Computed values

Ca₄MgAg₃ (No. 123), point defect Oᵢ⁰, 32-atom supercell, elemental reference states by r2SCAN+D3(BJ)-ATM → energy of formation -5.18 eV
YAu₂GaAl (No. 129), point defect v_{Ga}⁰, 30-site supercell by r²SCAN → average outward breathing displacement of the defect's nearest neighbours -0.178 angstrom, maximum atomic displacement in the host lattice 0.189 angstrom
ordered Hf₀.₅Ti₀.₅Se₂ (No. 74) by MACE-MPA-0 (machine-learned potential) → incompressibility 32 GPa
In₃GaS₃Se₃ (No. 146), point defect v_{Ga}⁰, 40-site supercell by LDA → calculated energy gap between occupied and unoccupied states 0.000 eV
strontium hexafluorogermanate (No. 166), (11-20)-oriented surface, 3.6 Å thick by HSE → surface energy 0.21 J m-2
MgZnAl (No. 189), point defect Cd_{Mg}, Cd doping level: 16.7% by MS2 → DOS near EF (about ±0.4 eV) 0.337 states/eV per atom
B2 ruthenium aluminide (No. 221), point defect W_{Al}, 1/16 substitution by MS-B86bl (remark: doubtful: it includes the strain energy of another functional's geometry) → substitutional energy 0.26 eV
HfPt₈ (No. 139) by vdW-DF2 (remark: doubtful: it includes the strain energy of another functional's geometry) → ΔEf -0.37 eV/atom